First-principles data

amorphous SiO2 with 4.1 OH per 100 Å² of surface, reaction O-H* + HfCl4 → O-HfCl3* + HCl at a full inhibitor layer of butyltrihydroxysilane (bound by Si(nBu)(OH)3 + H* → SiC4H11O2* + H2O; 2.8 per nm²), in-plane cell area 1.45 nm², pressure of the gas 10 Pa / transition-state theory on r2SCAN+rVV10 (remark: not checked against measurements; one patch of a glass that a learned potential made; the slab has a lower form; with estimated vibrations) / log10 of the net rate per site in s⁻¹ at 150 °C, ignoring competing reactions: -2.5 / log10 of the net rate per site in s⁻¹ at 250 °C, ignoring competing reactions: 0.3 / log10 of the net rate per site in s⁻¹ at 350 °C, ignoring competing reactions: 2.0